Task: estimate the DFT (PBEsol) result for a neutral vacancy on the S sublattice in β-Zr2N2S (30 atoms/cell).
Answer: average outward displacement of the defect's nearest neighbors -0.010 angstrom and maximum host-atom displacement 0.058 angstrom

Task: estimate the DFT (PBEsol) result for the (010) surface of Ta3Nb (Cmmm) (7.1 Å film) (remark: doubtful: it includes the strain energy of another functional's geometry).
Answer: surface energy σ 2.53 J/m^2

Q: What does DFT (PBE) give for the (010) surface of SrCl2 (Pnnm) (10.0 Å film)?
A: The electron affinity χ is 2.40 eV.

Task: estimate the PET-MAD-S 1.6 (machine-learned potential) result for the (010) surface of TaVO5 (P21/m) (7.5 Å film).
Answer: surface energy σ 0.58 J/m^2

Q: What does r2SCAN meta-GGA give for the (110) surface plane of chalcopyrite-type CuPN2 (slab thickness = 9.3 Å)?
A: The calculated E_gap is 1.72 eV.

Task: estimate the RPBE result for the (10-10) surface plane of Li5Mg (P-62m, #189) (slab thickness = 13.7 Å) (remark: doubtful: it includes the strain energy of another functional's geometry).
Answer: surface energy σ 0.56 J/m^2

Task: estimate the DFT (PBEsol) result for a neutral vacancy on the S sublattice in SnS2 (Fd-3m, #227) (24 atoms/cell).
Answer: average outward displacement of the defect's nearest neighbors 0.076 angstrom and maximum host-atom displacement 0.484 angstrom

Q: What does DFT (PBEsol) give for neutral O in an interstitial position in fcc Au (27 atoms/cell)?
A: The maximum host-atom displacement is 0.197 angstrom.